Q: What does r2SCAN meta-GGA give for TaRh3Ga2 (P4/mmm)?
A: The mean Bader effective charge QB of Ta is 1.17 e, the mean Bader effective charge QB of Rh is -0.82 e and the mean Bader effective charge QB of Ga is 0.64 e.

Task: estimate the r²SCAN+U result for tetragonal F6Na2W (P42/mnm).
Answer: mn* parallel to the (001) plane 21 m0